Simulation summary

- ordered CaIn0.5Ga0.5F4 [P2/m]: r2SCAN shifted to the HSE06 gap refractive index at long wavelengths 1.62, electronic permittivity 2.61, refractive index at 589 nm 1.66, birefringence at long wavelengths 0.064, birefringence at 589 nm 0.101, Abbe number 18